Computed values

Task: estimate the r²SCAN+rVV10+SOC result for ordered Sn0.2Ge0.2Si0.6 (R3m).
Answer: near-Fermi-level density of states (DOS, window half-width ≈ 0.4 eV) 0.041 states/eV per atom

Q: What does PBE give for WSTe (P3m1)?
A: The near-Fermi-level density of states (DOS, window half-width ≈ 0.4 eV) is 0.067 states/eV per atom.